We ran r2SCAN+rVV10 on CsNb3Te3 in P63/m and found that its magnetic moment is 0.00 μB per atom. When Sr2MgP2 in Cmc21 is calculated with HSE06 hybrid DFT, the theoretical band gap is 1.97 eV. When Y$_2$Hf$_4$O$_5$N$_4$ in C2/m is calculated with r2SCAN+rVV10, the formation energy is -2.92 eV per atom. We ran r2SCAN+rVV10 on CsPaS$_3$ in Pnma and found that its volume is 31.1 Å³ per atom. When calcium carbonate in R3m is calculated with HSE06 hybrid DFT, the theoretical least direct gap is 6.45 eV. We ran r2SCAN meta-GGA on Cs$_5$LiMgPb$_2$ in I$\bar{4}$m2 and found that its formation energy is -0.14 eV per atom. When Li$_5$Te$_2$Br in R3m is calculated with HSEsol, the theoretical band gap is 3.42 eV. When SrNiPt$_3$B in P6/mmm is calculated with r2SCAN meta-GGA, the largest atomic moment is 0.76 μB, the magnetisation is 0.00 T, the size of the spin polarisation at Fermi level is 0.0 % and the lead of parallel spins over the best other order is -2 meV per magnetic atom.